Compound & Space group & Case & Functional & Remark & Fermi contact hyperfine coupling a_iso of ¹⁷O [MHz] & b(¹⁷O) in A∥ = a + 2b [MHz] & Quadrupolar coupling constant χ of oxygen-17 [MHz] & Voronoi spin population of the atom [electrons] \\
\hline
α-quartz silicon(IV) oxide & P3221, #154 & phosphorus incorporated on the silicon sublattice next to phosphorus incorporated on the silicon sublattice (PSi–PSi), charge +1, spin 1/2, about C1 symmetry, nucleus: O with 2 P at 1.50 to 1.93 Å, 1.93 Å from the atom with the most spin & DD-PBE0 on HSE06 geometries & this charge is never the stable one & -216 & -24.6 & -6.80 & 0.167 \\
monoclinic hafnium dioxide & P21/c, #14 & molybdenum incorporated on the hafnium sublattice (MoHf), charge -3, spin 1/2, about C1 symmetry, nucleus: O with 2 Hf at 1.95 to 1.99 Å and 1 Mo at 2.04 Å, 2.04 Å from the atom with the most spin & DD-PBE0 on HSE06 geometries & this charge is never the stable one & -2.65 & -8.08 & -2.35 & 0.050 \\